First-principles data

compound, space group, case, theory, result
Ba2SrPbTe4, "P2/m, No. 10", -, SCAN, average volume per atom 40 Å³ per atom
ZrTeFI, "Pm, No. 6", -, r²SCAN+D3(BJ), average volume per atom 25 Å³ per atom
Sn4Zn4Te3Se5, Cmm2, Cmm2 order with 25% unlike pairs, rev-vdW-DF2, average volume per atom 28 Å³ per atom
Mn2CoS2O4, "Cm, No. 8", -1.6% uniaxial strain along [010], r²SCAN+rVV10, cell length a 15.41 Å; b-axis lattice constant 2.841 Å; unit-cell edge length c 5.274 Å; ρ_calc 4.272 g cm⁻³; nearest-neighbor distance averaged over all atoms 1.970 Å; shortest bond length from Co to its first coordination sphere 1.888 Å